Calculated properties

When a surface Al atom (bonded to 5 O; 1.4 Å below the adsorbate-free surface's top heavy atom) beside intact adsorbed AlMe on hydroxylated α-Al2O3(0001), with 15.3 bridging OH per nm² (coverage 0.73 per nm²) is calculated with HSE06 ΔSCF on r²SCAN+rVV10 geometries (remark: its lab check passed, but had no case like this; at best metastable, as a reacted form is lower; a bond of the surface opens), the ΔBE(Al 2p3/2) vs. the substrate peak is 0.45 eV.